Simulation summary

According to PBE0, LiAlS2 (Pna21) has an atomic volume of 19.9 A^3/atom. At the r²SCAN level, Na4Be2O(BO3)2 (C2) shows an atomic volume of 9.9 A^3/atom. At the r2SCAN+rVV10 level, CuNbS3 (C2/m) shows an atomic volume of 19.5 A^3/atom. At the r²SCAN level, tetragonal K₂Ba₅Sb₄ (P4̄2m) shows an atomic volume of 50.6 A^3/atom.